First-principles data

- HfZr4Ru in C2/m: r²SCAN average interband dielectric loss factor ε″ over the 800–2500 nm band 44
- SrLa2YIr in P4/mmm: r²SCAN average interband dielectric loss factor ε″ over the 800–2500 nm band 27